First-principles data

tetragonal Al3 La2 Zn5 (space group P4̄m2, tetragonal), at 3 GPa by PBEsol (remark: doubtful) -> DOS within ~0.2 eV of E_F 0.386 states/eV per atom
tetragonal C1 Hf2 N4 Ti3 (space group I4mm, tetragonal), ε_biax = -3% in the (110) plane by LDA -> DOS within ~0.2 eV of E_F 0.330 states/eV per atom
orthorhombic Ca3 Cu2 O5 (space group Immm, orthorhombic) by MS1 -> DOS within ~0.2 eV of E_F 0.226 states/eV per atom
Ti4ZnSiC2 (space group P-6m2) by HISS -> DOS within ~0.2 eV of E_F 0.299 states/eV per atom
Ru2Ge (space group P63/mmc) by BEEF-vdW -> DOS within ~0.2 eV of E_F 1.310 states/eV per atom, spin polarisation of the electronic states near the Fermi level -45.07 %, highest spin magnetic moment among all atomic sites 0.801 Bohr magnetons
hexagonal B2 Co3 Ho1 (space group P6/mmm, hexagonal) by PBEsol+SOC (remark: doubtful) -> DOS within ~0.2 eV of E_F 1.138 states/eV per atom
PtNi2Si4 (space group R-3m) by SCAN+rVV10 -> DOS within ~0.2 eV of E_F 0.253 states/eV per atom
orthorhombic Co3 Cr2 Ir3 (space group Fmmm, orthorhombic) by SOGGA (remark: doubtful) -> DOS within ~0.2 eV of E_F 1.000 states/eV per atom, spin polarisation of the electronic states near the Fermi level 24.98 %, highest spin magnetic moment among all atomic sites 1.513 Bohr magnetons